Simulation summary

LAK predicts that a nitrogen dopant on an oxygen site (site 1 of 4) in Ca2MoO8W (C2) (doped with 12.5% nitrogen) has a theoretical widest band gap in the vicinity of the Fermi level of 1.808 eV and a theoretical gap between the highest occupied and lowest unoccupied levels of 1.347 eV.
r2SCAN meta-GGA predicts that a neutral Ta vacancy (site 2 of 2) in CaZrTa2O8 (C2) (24-atom cell) (remark: doubtful) has a theoretical widest band gap in the vicinity of the Fermi level of 2.140 eV.
HSE06 hybrid DFT gives a neutral hafnium-on-titanium antisite defect (site 2 of 2) in HfO8Ti2Zr (Pmm2) (simulation box of 24 atoms) a theoretical widest band gap in the vicinity of the Fermi level of 3.671 eV and a theoretical gap between the highest occupied and lowest unoccupied levels of 3.671 eV.
DFT (PBEsol) gives an aluminum dopant on a magnesium site in akimotoite (MgO3Si) (substitution level 1/8) a theoretical widest band gap in the vicinity of the Fermi level of 5.551 eV and a theoretical gap between the highest occupied and lowest unoccupied levels of 0.000 eV. In the lab, undoped MgO3Si (enstatite, Pbca) shows a band gap of 8.8 eV (300 K, normal-incidence specular reflectance).
DFT (PBEsol) predicts that a neutral native tantalum interstitial in NbO5Ta (Pm) (simulation box of 28 atoms) (remark: doubtful: the moment doesn't fit the electron count, so bands are partly filled on this k-mesh) has a theoretical widest band gap in the vicinity of the Fermi level of 2.068 eV and a theoretical gap between the highest occupied and lowest unoccupied levels of 0.000 eV.
DFT (PBEsol) predicts that an antimony dopant on a tellurium site in a sheet of MoSTe (substitution level 1/12) has a theoretical widest band gap in the vicinity of the Fermi level of 1.052 eV and a theoretical gap between the highest occupied and lowest unoccupied levels of 0.000 eV.
TPSS gives As substituting for C (site 6 of 6) in ZrSiC2 (P3m1) (1 in 18) (remark: doubtful: the moment doesn't fit the electron count, so bands are partly filled on this k-mesh) a theoretical widest band gap in the vicinity of the Fermi level of 0.658 eV and a theoretical gap between the highest occupied and lowest unoccupied levels of 0.000 eV.
PBE0 gives a phosphorus dopant on a carbon site in 3C-CSi (F-43m) (substitution level 1/16) a theoretical widest band gap in the vicinity of the Fermi level of 1.385 eV and a theoretical gap between the highest occupied and lowest unoccupied levels of 0.000 eV. Measurements on undoped CSi (β (cubic, diamond-type), F-43m) find a band gap of 2.2 eV.
DFT (PBEsol) predicts that a lutetium dopant on an ytterbium site in H2Yb (Pnma) (substitution level 1/16) (remark: 4f levels left out) has a theoretical widest band gap in the vicinity of the Fermi level of 2.274 eV and a theoretical gap between the highest occupied and lowest unoccupied levels of 0.000 eV.
revPBE gives BeSeTe4Zn4 (Cm) a theoretical widest band gap in the vicinity of the Fermi level of 1.043 eV and a theoretical gap between the highest occupied and lowest unoccupied levels of 1.043 eV.
PW91 predicts that a neutral germanium-on-magnesium antisite defect (site 1 of 2) in GeMg4O8Si (P3m1) (simulation box of 28 atoms) has a theoretical widest band gap in the vicinity of the Fermi level of 2.126 eV and a theoretical gap between the highest occupied and lowest unoccupied levels of 2.126 eV.
r2SCAN+D3(BJ) predicts that a chlorine dopant on an oxygen site (site 4 of 5) in La2O7Si2 (P2_1/m) (substitution level 1/28) has a theoretical widest band gap in the vicinity of the Fermi level of 4.605 eV and a theoretical gap between the highest occupied and lowest unoccupied levels of 0.460 eV.